Compound  System  Theory  Remark  Core-level N 1s binding-energy shift (relative to the same site in the perfect crystal) [eV]  Core-level N 1s binding-energy shift (relative to the mean over N's sites in the perfect crystal) [eV]
β-Si₃N₄  Mg replacing Si adjacent to Hf replacing Si, charge -2, atom: N with 1 Si at 1.62 Å, 1 Hf at 1.89 Å and 1 Mg at 1.93 Å, 1.9 Å from the defect  PBEsol ΔSCF on r2SCAN geometries  such values missed their lab check  -3.13  -3.41